First-principles data

Task: estimate the HSE06 result for the yttrium scandium oxide Y₄Sc₂O₉ (P2₁/c).
Answer: calculated bandgap energy 5.22 eV

Task: estimate the LDA result for a Sc dopant on a Ti site (ScTi) in ilmenite-type nickel(II) titanate (on 1 of 8 sublattice sites) (remark: not the ground state; doubtful: the moment doesn't fit the electron count, so bands are partly filled on this k-mesh).
Answer: cell spin magnetic moment 13.39 μB and largest local magnetic moment (spin contribution) 1.416 μB

Q: What does OFR2 give for the Li-Ag-Au compound Li₃Ag₃Au₅ (Cm)?
A: The density of states within about 0.4 eV of the Fermi energy is 0.259 states/eV per atom.

Q: What does PBEsol give for a neutral vacancy on the Cu sublattice (VCu) in strontium copper fluoride Sr₂CuF₆ (Cmce) (36-site supercell) (remark: doubtful: the moment doesn't fit the electron count, so bands are partly filled on this k-mesh)?
A: The cell spin magnetic moment is 3.735 μB and the largest local magnetic moment (spin contribution) is 1.027 μB.

Q: What does PBEsol give for a neutral C vacancy (site 1 of 3) in monoclinic V6C5 (C2/m) (33-atom cell, C-rich)?
A: The E_f is 1.56 eV.

Q: What does HSE06 give for the (110) surface plane of Mg-Y-Pd-Ag compound MgYPdAg (F4̄3m) (16.8-Å-thick slab)?
A: The density of states within about 0.2 eV of the Fermi energy is 0.546 states/eV per atom.

Q: What does PET-OMat-S (machine-learned potential) give for ordered Cd₀.₂Zn₀.₈Te (I4̄)?
A: The B0 is 41 GPa.

Task: estimate the AM05 result for the Ga-Bi compound GaBi₃ (Pm3̄m).
Answer: density of states within about 0.4 eV of the Fermi energy 0.521 states/eV per atom